Langmuir–Hinshelwood step RhF₆* + Al* → RhF₅* + AlF* on the (111) surface of Rh precovered with 11.9 Al per nm², A = 1.01 nm²
functional: harmonic transition-state theory on optB88-vdW//rev-vdW-DF2
remark: the same calculation in rev-vdW-DF2 missed its lab check on clean surfaces' barriers; it may split as it lands; the surface itself rearranges; the layer rearranges into a higher form than its reference, and a lower one may exist; the search may have missed a lower arrangement of the layer; the saddle is mainly another motion than the bond's breaking; may be too fast, as any rise to the separated fragments isn't counted; further bonds break past the saddle
common logarithm of the rate constant of the forward reaction in s⁻¹ per site, at 200 °C and unit coverages: 9.1
common logarithm of the rate constant of the forward reaction in s⁻¹ per site, at 300 °C and unit coverages: 9.7
common logarithm of the rate constant of the forward reaction in s⁻¹ per site, at 400 °C and unit coverages: 10.1